formula  symmetry  system  functional  valence band maximum below the vacuum level [eV]
ordered Mg$_{0.5}$Zn$_{0.5}$Se (11$\bar{2}$0) surface  #156  10.2 Å film  GGA-PBE  5.94
Zn2SSe  P3m1  (11-20) surface, 7.9 Å film  HSE06@PBE  6.74